Simulation summary

When GaMn6ScSn5 (P-6m2, no. 187) is calculated with DFT (PBE), the largest spin moment on one atom is 2.420 μB.
When VSi2 (I4/mmm) is calculated with PET-OMat-S (machine-learned potential), the lowest optical phonon at the zone centre (negative if imaginary) is 285.1 cm⁻¹.
When CN2Ti3 (P-3m1, no. 164) (+1.5% biaxial strain in the (0001) plane) is calculated with DFT-LDA, the density of states within about 0.2 eV of the Fermi level is 0.382 states/eV per atom, the energy relative to the unstrained cell is 7.706 meV/atom and the mean in-plane stress, positive in tension is 8.983 GPa.
When SSe6Zn7 (Imm2, no. 44) (+1.2% uniaxial strain along [100]) is calculated with DFT (PBEsol), the lattice constant a is 4.007 Å, the lattice constant b is 27.73 Å, the lattice constant c is 5.552 Å, the density is 5.188 g/cm³, the mean distance to the nearest neighbour is 2.409 Å and the shortest distance from S to its first shell of neighbours is 2.332 Å.